Computed values

r²SCAN predicts that Al2 Ca1 Cu1 (space group Cmcm, No. 63) has an average volume per atom of 19.2 Å3/atom.

r2SCAN+rVV10 predicts that Ag1 Cu1 F6 Rb2 (space group P4/mbm, No. 127) has a mass density of 5.00 g/cm³, a formation energy with respect to competing phases of 24 meV per atom, an atomization energy per atom of 3.70 eV/atom and a DOS(E_F) of 0.23 per eV per atom.

r2SCAN+rVV10 predicts that Be8 K5 O12 Rb3 (space group P1, No. 1) has a mass density of 2.98 g/cm³, a formation energy with respect to competing phases of 13 meV per atom and an atomization energy per atom of 4.91 eV/atom.

r²SCAN predicts that Cr1 Li1 O3 V1 (space group Imm2, No. 44) has a formation enthalpy of -2.35 eV/atom.

r²SCAN predicts that NaPrCr2O6 (space group Cmmm) has an average volume per atom of 10.7 Å3/atom.

r²SCAN predicts that NiSn (space group P63/mmc) has a mass density of 8.67 g/cm³, a formation energy with respect to competing phases of -19 meV per atom, an atomization energy per atom of 4.17 eV/atom and a DOS(E_F) of 0.48 per eV per atom.

optB86b-vdW predicts that Ba1 Bi2 Sb1 (space group P3₁21, No. 152) has a mass density of 8.68 g/cm³, a formation energy with respect to competing phases of 37 meV per atom and a DOS(E_F) of 0.59 per eV per atom.

r²SCAN gives Ca1 Cs1 Sb1 Se4 (space group P2₁, No. 4) a net magnetization of 0.00 μB per atom.

r2SCAN+U gives Ba2 Mn1 O3 (space group C2/c, No. 15) a formation enthalpy of -2.60 eV/atom.

r²SCAN predicts that As3 Li7 Pt2 (space group P3m1, No. 156) has a shear modulus G of 35 GPa and a Young's modulus E of 89 GPa.

HSEsol predicts that Br6 Sn1 Tl2 (space group Fm-3m, No. 225) has a net magnetization of 0.00 μB per atom.

r2SCAN+rVV10 predicts that β-PtBr2 (space group R-3) has an average volume per atom of 27.0 Å3/atom.

optB86b-vdW predicts that Er1 K1 Te2 (space group R-3m, No. 166) has a formation enthalpy of -1.41 eV/atom.

HSE predicts that Ga1 Nb1 O4 (space group Pnc2, No. 30) has a theoretical min. direct gap of 4.81 eV.

r2SCAN+U gives Fe3 Li1 O8 V2 (space group C2/m, No. 12) an average volume per atom of 10.3 Å3/atom.

GGA-PBEsol predicts that Bi1 Pa4 Te3 (space group Im-3m, No. 229) (remark: the magnetic order is undecided) has a net magnetization of 0.25 μB per atom.

PET-OMat gives Ge1 Rh1 U1 (space group P-62m, No. 189) (temperature: 1200) a thermal expansion anisotropy (α_max − α_min along the cell axes) from 300 K to 1200 K in MD with a universal potential of 1.4 10⁻⁶/K.

GGA-PBE gives Al2 Hg1 O4 (space group I-4, No. 82) an average volume per atom of 14.2 Å3/atom.

PET-OMat, harmonic (on a structure that the potential relaxed and DFT didn't) gives Ba2 Cd1 Cu2 La1 O7 (space group Pmmm, No. 47) a minimum optical mode frequency at Γ from a machine-learning force field (MLFF, imaginary modes negative) of -81 cm^-1, a highest Γ-point phonon frequency without LO-TO splitting (machine-learning potential) of 636 cm^-1, a lowest phonon frequency at cell-doubling wavevectors from a machine-learning potential (negative if imaginary) of -119 cm^-1, a MLIP minimum phonon frequency ω_min (negative if imaginary, otherwise 0) of -119 cm^-1 and a maximum phonon frequency (machine-learning potential) of 643 cm^-1.

r2SCAN+rVV10 gives Na1 Rh1 S2 (space group R-3m, No. 166) an average volume per atom of 17.3 Å3/atom.

r2SCAN+rVV10 predicts that Ga1 O4 Sb1 (space group P2/c, No. 13) (NM calculation) has an average volume per atom of 10.5 Å3/atom.

r²SCAN gives Be1 Rh1 (space group P2₁3, No. 198) a net magnetization of 0.00 μB per atom.

r²SCAN predicts that Bi1 Pt3 (space group Pm-3m, No. 221) has a formation enthalpy of 0.05 eV/atom.

r2SCAN+rVV10 predicts that Pt1 Se4 Sn1 Tl2 (space group I4/mcm, No. 140) has a net magnetization of 0.00 μB per atom.

GGA-PBE gives Cs1 S6 Sn2 Y1 (space group P6₃/mcm, No. 193) an average volume per atom of 32.8 Å3/atom.

r2SCAN+U predicts that KLaO2 (space group R-3m) has a theoretical min. direct gap of 4.24 eV.

r²SCAN predicts that Er3 Si5 (space group P-62m, No. 189) has an average volume per atom of 19.0 Å3/atom.

HSE predicts that Br1 Lu1 O1 (space group P4/nmm, No. 129) has a theoretical band gap E_g of 5.50 eV.

r²SCAN gives Co4 Lu1 P3 (space group P4/mmm, No. 123) a formation enthalpy of -0.77 eV/atom.

r2SCAN+rVV10 predicts that Cs1 Mn4 Sb3 (space group P4/mmm, No. 123) has a mass density of 5.35 g/cm³ and an atomization energy per atom of 3.22 eV/atom.

r2SCAN+U gives Na1 O5 V2 (space group Pmmn, No. 59) a mass density of 3.50 g/cm³ and a formation energy with respect to competing phases of -8 meV per atom. Experimentally, Na1 O5 V2 (α', Pmn21) has a density of 3.47 g/cm³ (X-ray density from lattice constants).

r²SCAN gives Os1 Y3 (space group Pnma, No. 62) a formation enthalpy of -0.24 eV/atom.